entrance-channel complex for gas-phase Si(OCH₃)₃(CH₂CH₂CH₃) + SiH₃NHSiH₃ → Si(OCH₃)₂(N(SiH₃)₂)(CH₂CH₂CH₃) + CH₃OH, singlet; second reactant: a molecular model of an imide bridge; surface modeled: silicon nitride by ωB97X-D3(BJ) → relative entropy at 298 K and 1 bar (vs. separated reactants) -173.7 J/(mol K), Σq_Hirshfeld (atoms of reactant 1) 0.10 e
reactant complex of the gas-phase ligand exchange Al(CH3CH(CH3)O)(CH3)2 + BH3 → AlH(CH3CH(CH3)O)(CH3) + BH2CH3, singlet state by ωB97X-D3(BJ) → relative entropy at 298 K and 1 bar (vs. separated reactants) -174.8 J/(mol K), d(Al–B) of the additional bond between the reactants 2.32 angstrom, Al-B Mayer bond order (extra bond between the reactants) 0.16, d(O–B) of the additional bond between the reactants 1.55 angstrom, O-B Mayer bond order (extra bond between the reactants) 0.65, Σq_Hirshfeld (atoms of reactant 1) 0.20 e
the reactant complex of the gas-phase protolysis Rh(acac)3 + HCl → Rh(acac)2Cl + Hacac, singlet; Hacac: acetylacetone (enol), acac: acetylacetonate by ωB97X-D3(BJ) → relative entropy at 298 K and 1 bar (vs. separated reactants) -121.5 J/(mol K), Σq_Hirshfeld (atoms of reactant 1) 0.08 e
the reactant complex of the gas-phase ligand exchange Ir(C2H4)2Cp + AlH3 → IrH(C2H4)2 + AlH2Cp, singlet by ωB97X-D3(BJ) → relative entropy at 298 K and 1 bar (vs. separated reactants) -167.6 J/(mol K), d(Ir–Al) of the additional bond between the reactants 2.71 angstrom, Ir-Al Mayer bond order (extra bond between the reactants) 0.39, d(C–Al) of the additional bond between the reactants 2.76 angstrom, C-Al Mayer bond order (extra bond between the reactants) 0.13, Σq_Hirshfeld (atoms of reactant 1) 0.41 e